First-principles data

With DFT (PBE), we obtain for SnGeSi₄N₈ (space group R3m) an a of 5.702 angstrom, a lattice parameter c of 14.27 angstrom, a density of 5.154 g/cm³ and an avg. NN distance rNN of 1.882 angstrom. Calculations on GaBP₂ (space group P-4m2) (-2% biaxial strain in the (001) plane) with DFT (PBEsol) yield an a of 3.403 angstrom, a lattice parameter c of 5.199 angstrom, a density of 3.930 g/cm³, an avg. NN distance rNN of 2.082 angstrom, a shortest bond length from B to its first coordination sphere of 2.016 angstrom and a longest center-to-vertex distance in the B coordination polyhedron of 2.016 angstrom. With DFT (PBE), we obtain for ScGaN2 (space group P3m1) an a of 3.391 angstrom, a lattice parameter c of 5.313 angstrom, a density of 4.479 g/cm³, an avg. NN distance rNN of 2.007 angstrom, a shortest bond length from Sc to its first coordination sphere of 2.056 angstrom and a longest center-to-vertex distance in the Sc coordination polyhedron of 2.153 angstrom. With DFT-LDA, we obtain for a two-dimensional (2D) nanosheet of molybdenum ditelluride an a of 3.455 angstrom, an avg. NN distance rNN of 2.681 angstrom, a height difference Δz between the highest and lowest atoms of 3.583 angstrom, a shortest bond length from Te to its first coordination sphere of 2.681 angstrom and a longest center-to-vertex distance in the Te coordination polyhedron of 2.681 angstrom. With r2SCAN meta-GGA, we obtain for KAgBr₂ (space group P-3m1) (at 3 GPa) an a of 4.154 angstrom, a lattice parameter c of 7.190 angstrom, a density of 4.741 g/cm³, an avg. NN distance rNN of 2.931 angstrom, a shortest bond length from K to its first coordination sphere of 3.148 angstrom and a longest center-to-vertex distance in the K coordination polyhedron of 3.595 angstrom. Calculations on Y₆ScGaN₈ (space group C2/m) (+1% uniaxial strain along [001]) with DFT (PBE) yield an a of 22.08 angstrom, a cell parameter along the b axis of 3.371 angstrom, a lattice parameter c of 5.990 angstrom, a density of 5.697 g/cm³, an avg. NN distance rNN of 2.356 angstrom and a shortest bond length from Y to its first coordination sphere of 2.372 angstrom. Calculations on Ni3AgIn6 (space group P3m1) (-3.6% biaxial strain in the (11-20) plane) with DFT (PBEsol) yield an a of 4.357 angstrom, a lattice parameter c of 10.37 angstrom, a density of 9.162 g/cm³, an avg. NN distance rNN of 2.546 angstrom, a shortest bond length from Ag to its first coordination sphere of 2.685 angstrom and a longest center-to-vertex distance in the Ag coordination polyhedron of 3.040 angstrom. Calculations on Ba2SrTi3O9 (space group P3m1) (-2% uniaxial strain along [1-100]) with DFT (PBE) yield an a of 5.623 angstrom, a lattice parameter c of 7.032 angstrom, a density of 5.524 g/cm³, an avg. NN distance rNN of 2.052 angstrom, a shortest bond length from Ti to its first coordination sphere of 1.858 angstrom and a longest center-to-vertex distance in the Ti coordination polyhedron of 1.952 angstrom. With DFT (PBE), we obtain for stannite CuZn₂InSe₄ (at 0.5 GPa) an a of 5.785 angstrom, a lattice parameter c of 11.60 angstrom, a density of 5.349 g/cm³, an avg. NN distance rNN of 2.468 angstrom, a shortest bond length from Se to its first coordination sphere of 2.428 angstrom and a longest center-to-vertex distance in the Se coordination polyhedron of 2.631 angstrom. With DFT (PBEsol), we obtain for Zr₃Ti₄N₇ (space group C2/m) (+0.8% uniaxial strain along [001]) an a of 10.23 angstrom, a cell parameter along the b axis of 3.084 angstrom, a lattice parameter c of 9.359 angstrom, a density of 6.369 g/cm³, an avg. NN distance rNN of 2.140 angstrom and a shortest bond length from N to its first coordination sphere of 2.109 angstrom. With DFT (PBE), we obtain for Sr₂ZrNbO₆ (space group P4/mmm) (at 8 GPa) an a of 4.054 angstrom, a lattice parameter c of 8.127 angstrom, a density of 5.660 g/cm³, an avg. NN distance rNN of 2.184 angstrom, a shortest bond length from Sr to its first coordination sphere of 2.863 angstrom and a longest center-to-vertex distance in the Sr coordination polyhedron of 2.877 angstrom. Calculations on Hf₂CN (space group C2/m) (C2/m order) with DFT (PBE) yield an a of 10.77 angstrom, a cell parameter along the b axis of 3.248 angstrom, a lattice parameter c of 9.214 angstrom, a density of 13.11 g/cm³, an avg. NN distance rNN of 2.263 angstrom and an interaxial angle β in the conventional cell of 115.4 °.